DFT results

[GGA-PBE] ordered In2Te0.5S2.5, 2D sheet (remark: doubtful: the cell and its end members may not have kept one structure): energy of mixing from In2S3 and In2Te3 as such sheets = 40.88 meV/atom